α-cristobalite SiO<sub>2</sub>(101) with mixed OSiMe3/OH termination (2.4 and 2.4 nm⁻², respectively), etch step (*O)Si(CH3)3 + HF(g) + NH3(g) → *OH + NH3(g) + SiF(CH3)3(g) (HF breaking the last Si-O back bond, with NH3 as the proton's relay), 1.63 nm² supercell by transition-state theory on ωB97M-V//r2SCAN+rVV10 with a CCSD(T) cluster correction (remark: r2SCAN+rVV10 missed its lab check on barriers) => log10(k/s⁻¹) from the adsorbed state at 25 °C -7.0, log10(k/s⁻¹) from the adsorbed state at 250 °C 1.4, log10(k/s⁻¹) from the adsorbed state at 600 °C 5.8
HfO2 (space group Pca21), Mg on Hf's site next to interstitial H, charge 0, spin 1/2, about C1 symmetry, nucleus: Hf with 7 O at 2.02 to 2.27 Å, 2.27 Å from the atom with the most spin by DD-PBE0 on HSE06 geometries (remark: this charge is never the stable one; the electron may be partly the host's own; the isotropic part lacks core polarization) => isotropic hyperfine coupling constant of ¹⁷⁷Hf -14.3 MHz, ¹⁷⁷Hf anisotropic hyperfine parameter b (A∥ = a + 2b) -0.56 MHz
the reaction N2H4* + F* → NH2NH* + HF* on Ir(100) by rev-vdW-DF2 (remark: this method missed its lab check; a lower minimum lies just before the saddle) => energy barrier measured from the isolated adsorbed reactants 0.24 eV
interstitial H in amorphous In-Sn oxide (In:Sn = 5:1), 155-atom sample no. 4, Fermi level at the conduction band minimum, against ½H2 by HSE06 (remark: a learned potential made the glass; not checked against measurements; includes a lasting rearrangement of the glass) => formation energy of the charge -1 defect at its most stable site as an OH group with two electrons trapped alongside -0.09 eV
gaseous SnCl2(AsH3), name: (arsine)dichlorotin by binary-encounter-Bethe (BEB) theory on G0W0 levels//ωB97X-D3(BJ) (remark: this method missed its lab check) => maximum total electron-impact ionization cross section 17.2 Å²
sapphire (Al<sub>2</sub>O<sub>3</sub>), pair made of a F dopant on an O site and a La dopant on an Al site (F<sub>O</sub>–La<sub>Al</sub>), in the q = +1 charge state by r²SCAN (remark: such values missed their lab check) => O 1s BE(defective) − BE(pristine), initial state only, single atom, 2nd highest value of 3 kinds of site at 3.4 Å from the defect centre 0.45 eV, initial-state O 1s BE shift vs. pristine bulk (one atom at 3.4 Å from the defect center, highest-valued of 3 distinct environments there) 0.68 eV, initial-state O 1s BE shift vs. pristine bulk (one atom at 3.6 Å from the defect center, lower-valued of 2 distinct environments there) 0.40 eV, initial-state O 1s core-level shift (CLS, binding-energy scale) from pristine bulk for one atom in the shell 3.6 Å from the defect center, higher in value of the shell's 2 site classes 0.46 eV, initial-state O 1s BE shift vs. pristine bulk (one atom at 3.9 Å from the defect center, lower-valued of 2 distinct environments there) 0.40 eV, mean O 1s BE shift vs. defect-free bulk in the initial-state approximation (2 atoms 3.9 Å from the defect centre, higher-valued of 2 groups at this distance) 0.61 eV
4-cation-layer (0001) free-standing slab of La<sub>2</sub>O<sub>3</sub> in the hexagonal P-3m1 phase, 2×2 slab supercell, top and bottom each binding 5 HF per 53 Å² cell, (hkl) in the 3.9 × 3.9 × 6.1 Å setting by LDA on r2SCAN+rVV10 geometries (remark: not checked against measurements; the film left that phase as it relaxed, and what it became depends on the search; the phase may yet survive in DFT) => slab energy in excess of the bulk crystal and free HF at 0 K, divided by the total area of both surfaces -2.276 J m-2, energy referenced to the bulk hexagonal (P-3m1) phase and gaseous HF at 0 K -948.8 meV per cation, mean HF uptake energy per molecule, relative to the adsorbate-free film (negative if downhill) -2.163 eV
the transition state of the gas-phase abstraction Ta(CH3)3Cl2 + NH2 → Ta(CH2)(CH3)2Cl2 + NH3, doublet path by ωB97X-D3(BJ) => r(C–H) for the bond being broken 1.30 Å, MBO(C–H) for the breaking bond 0.53, bond-forming N···H distance 1.43 Å, MBO of the forming N–H bond 0.35
In-Ga-Zn oxide (amorphous, 1:3:2 metal atomic ratio), O atom (bonded to 2 In and 1 Ga; 3.66 Å from the defect) at interstitial H (charge -1; as a hydroxyl; nearest metals Ga at 2.4 Å, Zn at 2.4 Å, In at 2.7 Å, Ga at 3.0 Å and Ga at 3.0 Å) by HSE06 on r2SCAN geometries (remark: such values missed their lab check; a learned potential made the glass; metals trap two of the electrons, and in HSE06 such forms are almost never as stable as charge +1) => C_Q (e²qQ/h) of ¹⁷O 6.48 MHz
periclase (MgO), Mn dopant on a Mg site (Mn<sub>Mg</sub>), spin magnetic moments of 3 and 4 μB in charge states +2 and +1, respectively by DD-r2SCAN => (+/2+) charge transition level above the VBM 2.24 eV, (+/2+) charge transition level below the CBM 6.38 eV
vacant O site near the interface of La-doped HfO<sub>2</sub>/SiO<sub>2</sub> on Si(001), 0.3 Å into the amorphous SiO2 from interface 3, the second interface of SiO2 with HfO2, total charge 0, reaction: the O vacancy + H2 → 2 H on its cations by HISS (remark: one path at one site in one model; not checked against measurements) => formation energy of the initial state from the neutral site and gas-phase H<sub>2</sub> 0.08 eV, TS energy referenced to the separated reactants, neutral site and gas-phase H<sub>2</sub> 0.28 eV, ΔE<sub>FS</sub> vs. neutral site + H<sub>2</sub>(g) -1.30 eV
polar orthorhombic (Pca21) HfO<sub>2</sub> with Y on 3.12% of the cation sites and P on 3.12% of the cation sites, fully relaxed Hf<sub>30</sub>YPO<sub>64</sub> supercell, one special quasi-random structure by LDA => mean static dielectric constant at fixed strain 21.4, long-axis (a) static dielectric constant, strain-clamped 19.0, static dielectric constant along b at fixed strain 23.1, clamped static relative permittivity along the polar axis c 22.2
the gas-phase protolysis HfI4 + (CH3)3CNH2 → Hf((CH3)3CNH)I3 + HI by transition-state theory with Eckart tunneling on PW6B95-D3(BJ)//ωB97X-D3(BJ) (remark: the same calculation in ωB97M-V missed its lab check on rates) => log10 rate constant (cm3 molecule-1 s-1, 100 °C, high-P limit) -22.0, log10 rate constant (cm3 molecule-1 s-1, 200 °C, high-P limit) -20.5, log10 rate constant (cm3 molecule-1 s-1, 300 °C, high-P limit) -19.5, log10 rate constant (cm3 molecule-1 s-1, 400 °C, high-P limit) -18.8
initially bare rutile GeO2(110), after replacing 2.8 O per nm² by S, 1.07 nm² cell by r2SCAN+rVV10 (remark: sensitive to the slab's thickness) => broken backbonds per supercell 0
In-Ga-Zn oxide (amorphous, 1:1:4 metal atomic ratio), Zn atom (bonded to 4 O and 1 H; to 4 O without the defect; 2.22 Å from the defect) at interstitial H (charge -1; as H on metal; nearest metals Zn at 1.8 Å, Ga at 1.8 Å, Zn at 2.2 Å, Zn at 2.5 Å and Zn at 2.7 Å) by r²SCAN (remark: such values missed their lab check; a learned potential made the glass; usually not the lowest form at this charge) => C_Q(⁶⁷Zn) -10.8 MHz, EFG asymmetry parameter η 0.69
otherwise H-passivated 4H-SiC(0001) surface with bilayer-high steps, reaction H(g) + SiH2Cl* → SiH2* + HCl(g) (abstraction by a radical) at a surface C atom at a step's edge, with an H-terminated C neighbour, 2.62 nm² supercell by transition-state theory on rev-vdW-DF2//r2SCAN+rVV10 (remark: r2SCAN+rVV10 missed its lab check on barriers) => log10 of the number of barrier crossings per second per free site from the gas at 1 Torr, 1100 °C 4.8, log10 of the number of barrier crossings per second per free site from the gas at 1 Torr, 1350 °C 4.9, log10 of the number of barrier crossings per second per free site from the gas at 1 Torr, 1600 °C 5.1
Ru (space group P6<sub>3</sub>/mmc), Be diffusion by exchange with a vacancy, on the Ru sublattice, in a pair with one Ru vacancy by PBEsol on r2SCAN geometries (remark: not checked against measurements) => migration barrier in all three dimensions 1.70 eV, peak energy of the highest impurity–vacancy exchange step, measured from the most strongly bound impurity–vacancy pair 0.71 eV, E<sub>b</sub>(solute–vacancy), with E<sub>b</sub> > 0 for attraction 0.19 eV
bare Co(0001), Cl atom (bonded to 3 Co of the surface; one of 2 alike) of the adsorbed product of the step TiCl3* → TiCl2* + Cl* (earlier: TiCl4 dissociates at its bond to Cl), coverage 1.19 per nm² by RPBE ΔSCF on r2SCAN+rVV10 geometries (remark: its lab check passed, but had no case like this; the product may have lower forms) => E<sub>B</sub>(Cl 2p3/2) (E<sub>F</sub> = 0, calibrated to one experimental line) 198.65 eV
amorphous sp²-bonded BN, reaction B-N + HBr → B-Br + H-N of one molecule with one B-N bond, at one 1.46 Å bond picked as typical, with the attacked B bonded to 3 N, and the leaving N to 3 B at angles of 121° and 129° to the bond by r2SCAN+rVV10 (remark: this method missed its lab check on reaction energies; the glass is a bond-switching model; the molecule splits at another bond first; the attacked bond doesn't fully break) => ΔG<sub>rxn</sub> (25 °C, each gas at 1 bar) 0.90 eV, ΔG<sub>rxn</sub> (400 °C, each gas at 1 bar) 1.50 eV, ΔG<sub>rxn</sub> (900 °C, each gas at 1 bar) 2.28 eV
m-ZrO<sub>2</sub>, Ir dopant on a Zr site (Ir<sub>Zr</sub>), spin magnetic moments of 3 and 2 μB in charge states +2 and +1, respectively by HSE06 (remark: the spin is unsure) => (+/2+) charge transition level above the VBM 1.10 eV, (+/2+) charge transition level below the CBM 4.19 eV
amorphous Ga-Zn oxide (Ga:Zn = 1:1), O atom (bonded to 2 Ga and 2 Zn; 3.47 Å from the defect) at an O vacancy holding two H (charge 0; as two H on metals; the missing O was bonded to 2 Ga and 1 Zn; nearest metals Ga at 1.8 Å, Ga at 1.9 Å, Zn at 2.4 Å, Zn at 2.6 Å and Ga at 3.4 Å) by r²SCAN (remark: not checked against measurements; a learned potential made the glass; includes a lasting rearrangement of the glass; with the core hole its sign may differ) => O 1s binding energy shift in the initial-state approximation, relative to the O mean in the pristine film 0.84 eV, ΔE<sub>B</sub>(O 1s, initial state) with respect to the same site in the defect-free cell 0.06 eV
amorphous-phase In<sub>2</sub>O<sub>3</sub>, O atom (bonded to 4 In at 2.15 to 2.28 Å), defect-free quenched configuration #6 by r2SCAN with semicore states (remark: such values missed their lab check; a learned potential made the glass) => C_Q (e²qQ/h) of ¹⁷O 2.21 MHz
clean InN(10-10), neutral Ca atom on In's site, 1.61 nm² cell by HSE06-D3(BJ)//r2SCAN+rVV10 (remark: r2SCAN+rVV10 missed its lab check; may include the trapping of the dopant's carrier) => ΔE<sub>seg</sub> from layer 6 to the surface layer, negative when the atom prefers the surface layer -1.99 eV, ΔE<sub>seg</sub> from layer 6 to layer 2, negative when the atom prefers layer 2 -0.51 eV, segregation energy from the sixth atomic layer to the third atomic layer, negative if favourable -0.71 eV, fourth-layer segregation energy, referenced to the sixth layer, negative if favourable -0.51 eV
WSi<sub>2</sub> (tungsten silicide) (space group I4/mmm), Os dopant on a W site (Os<sub>W</sub>) by RPBE on r2SCAN geometries (remark: not checked against measurements; may not be converged with the cell's size) => Os impurity formation energy, referenced to bulk Os and bulk W 0.78 eV
Ru substituting for Sc at the coincidence interface of Al3Sc(111) with N-terminated TiN(111), most stable site, one solute atom per 0.87 nm², matched at 1:4 surface cells, rotated by 0°, TiN strained by -3.4% and -3.4% by r²SCAN (remark: an idealized interface, with no sites tried inside the TiN) => minimum Ru-Al distance from the solute 2.51 Å, Bader charge of the ruthenium solute -2.69 e, Voronoi polyhedral volume of the Ru solute atom 15.8 Å3
one niobium atom incorporated on the aluminum sublattice of NiAl at 4.2 Å below the Al/Ni-terminated (110) face by BEEF-vdW on rescaled rev-vdW-DF2 geometries (remark: the same calculation in rev-vdW-DF2 missed its lab check on pure metals) => substitution energy of Nb for Al relative to bulk Nb and bulk Al 1.54 eV
amorphous-phase Ga<sub>2</sub>O<sub>3</sub>, Ga atom (bonded to 5 O; 2.43 Å from the defect) at an O vacancy holding one H (charge +1; as H on metal; the missing O was bonded to 3 Ga; nearest metals Ga at 1.8 Å, Ga at 2.1 Å, Ga at 2.4 Å, Ga at 3.2 Å and Ga at 3.5 Å) by HSE06 on r2SCAN geometries (remark: such values missed their lab check; a learned potential made the glass) => C_Q(⁷¹Ga) 18.8 MHz
bare Cu(100), ordered monolayer of the thiol C6H5F9S (R-SH → RS* + ½ H2, R = 1H,1H,2H,2H-perfluorohexyl), 3.16 molecules per nm², 1 per cell by r2SCAN+rVV10 on rev-vdW-DF2 geometries (remark: not checked against measurements; without the metal adatoms that real thiolates bind) => per-molecule reaction energy ΔE<sub>r</sub> (from the uncoated surface and gaseous reactant, ΔE<sub>r</sub> < 0 favorable) -2.25 eV
AuAl2 (space group Fm-3m), Sb on Al's site by PBEsol on r2SCAN geometries (remark: not checked against measurements) => Sb impurity formation energy, referenced to bulk Sb and bulk Al 1.24 eV
β-Si<sub>3</sub>N<sub>4</sub>(10-10) with 4.5 NH<sub>2</sub>/nm² and 4.5 NH/nm², band of the antisymmetric N-H stretch of hydrogen-bonded NH2 bonded to Si (2 modes per cell) at the reacting site before the step N-H* + SiMe3(NMe2) → N-SiMe3* + HNMe2, 1.3 nm² surface cell by HSE06-D3(BJ) (remark: such values missed their lab check in r2SCAN+rVV10) => ω<sub>harm</sub> (intensity-weighted mean) 3583 cm⁻¹
Ag (space group Fm-3m), Mg on Ag's site at the coherent twin boundary on (111) by RPBE on rescaled r2SCAN geometries (VASP) (remark: not checked against measurements) => segregation energy at the site closest to the fault plane (negative = bound) -0.009 eV
reaction CCC* → C2* + C* on Al/Cu-terminated η2-CuAl(001) (axes b < c < a) by r2SCAN+rVV10//rev-vdW-DF2 (remark: not checked against measurements) => reaction energy with each species adsorbed separately -0.11 eV